Simulation summary

With PBE+D4, we obtain for Ga3Al3N5Sb (space group #8) (remark: doubtful) a density of states within about 0.4 eV of the Fermi energy of 0.114 states/eV per atom.